Calculated properties

r²SCAN0 run on ordered AuAl₀.₅Ga₀.₅Se₂ (I222, orthorhombic) finished: theoretical smallest direct gap = 2.515 eV
TPSSh run on LiAgB2S4 (I-4), +3.38% shear strain between [110] and [001] finished: theoretical smallest direct gap = 3.228 eV
r²SCAN0 run on ordered W₀.₅Mo₀.₅O₃ (R3m, rhombohedral), -1% biaxial strain in the (0001) plane finished: theoretical smallest direct gap = 4.332 eV
HSE run on BaSc₂S₄O₁₂ (P1̄, triclinic) finished: theoretical smallest direct gap = 5.316 eV
HLE16 run on Hf₂RuPdAs₂ (I4̄2d, tetragonal) finished: theoretical smallest direct gap = 0.425 eV
QSGW run on PbGe₃Te₄ (R3m, rhombohedral), at 2 GPa finished: theoretical smallest direct gap = 0.868 eV, median energy of the optical transitions = 2.262 eV
mTASK run on C₁₄H₁₄Cl₂N₂OZn (P1̄, triclinic) finished: theoretical smallest direct gap = 2.704 eV
HSE run on YBiO₄ (I4₁/amd, tetragonal), on the lattice of YVO4 finished: theoretical smallest direct gap = 2.699 eV